DFT results

When SrFe12B6 [R-3m, #166] is calculated with r²SCAN, the average Bader charge of Sr is 1.35 e, the average Bader charge of Fe is 0.29 e and the average Bader charge of B is -0.81 e.
When FeScO3 [Pnma] is calculated with r²SCAN+U, the average Bader charge of Fe is 1.90 e, the average Bader charge of Sc is 2.10 e and the average Bader charge of O is -1.33 e.
When IrCuZnGa [F-43m, #216] is calculated with r²SCAN, the average Bader charge of Ir is -1.21 e, the average Bader charge of Cu is 0.13 e, the average Bader charge of Zn is 0.48 e and the average Bader charge of Ga is 0.60 e.
We ran r²SCAN on LaNi10Si2 [P4/nmm, #129] and found that its average Bader charge of La is 1.47 e, its average Bader charge of Ni is -0.21 e and its average Bader charge of Si is 0.31 e.
When C21H15BrN2S [P-1, #2] is calculated with r²SCAN+rVV10, the average Bader charge of C is 0.06 e, the average Bader charge of H is 0.07 e, the average Bader charge of N is -1.28 e, the average Bader charge of S is 0.27 e and the average Bader charge of Br is 0.00 e.
When C6H8Cl4N4Pd [P21/c, #14] is calculated with r²SCAN+rVV10, the average Bader charge of Pd is 0.68 e, the average Bader charge of C is 0.34 e, the average Bader charge of N is -0.84 e, the average Bader charge of H is 0.36 e and the average Bader charge of Cl is -0.57 e.
We ran r²SCAN on Sr2MgZn3 [Imm2, #44] and found that its average Bader charge of Sr is 1.32 e, its average Bader charge of Mg is 0.73 e and its average Bader charge of Zn is -1.12 e.
When Mg3Rh2Ag [P4/mmm, #123] is calculated with r²SCAN, the average Bader charge of Mg is 1.58 e, the average Bader charge of Rh is -1.79 e and the average Bader charge of Ag is -1.14 e.